orthorhombic Ti₂Co₃Al in No. 65; OFR2 (remark: doubtful: it includes the strain energy of another functional's geometry); energy of formation: -0.53 eV/atom
SrCoSi in P4/nmm; r²SCAN; density of states within about 0.2 eV of the Fermi level: 0.511 states/eV per atom
tetragonal TaSbO₅ in No. 85; GGA-PBEsol; lowest optical phonon at the zone centre (negative if imaginary): 60.38 cm⁻¹; mean electronic relative permittivity: 4.928; long-wavelength refractive index (mean over directions): 2.220
monoclinic Au₂CdSnS₃Te in No. 8; GGA-PBEsol; calculated band gap: 0.00 eV
CaMgSn2O6 in Imm2; GGA-PBEsol; static permittivity: 38.3
rhombohedral Ba₂FeLi in No. 160; GGA-PBEsol (remark: not the ground state); volume: 36.0 Å³/atom
SnSiC in Imm2; r²SCAN; lowest optical phonon at the zone centre (negative if imaginary): 92.30 cm⁻¹
tetragonal Sn₂SiGeO₈ in No. 119; LDA; energy of formation: -2.06 eV/atom
Ba2Ag6SnPb in Amm2; HSE (remark: doubtful: the cell and its end members may not have kept one structure); energy of mixing from BaAg3Sn and BaAg3Pb in the I4mm structure: -0.931 meV/atom
Mo3AsP2 in P-6m2; mBEEF; calculated band gap: 0.00 eV
Li2InGaTe4 in I-4; MACE-MPA-0 (machine-learned potential); lowest optical phonon at the zone centre (negative if imaginary): 45.51 cm⁻¹
monoclinic AlGa₂P₂Sb in No. 8; r²SCAN; volume: 22.9 Å³/atom
tetragonal CsRbTe in No. 129, +1.5% isotropic strain within the (001) plane; GGA-PBEsol; volume: 54.2 Å³/atom
cubic CuAl₅O₈ in No. 216; r²SCAN; mean electron mass: 0.39 m_e
tetragonal Sc₆Co₂NiPt₃ in No. 107; HISS; calculated band gap: 0.00 eV
cubic VFeCoGa in No. 216; optB88-vdW+SOC; net moment: 0.25 μB/atom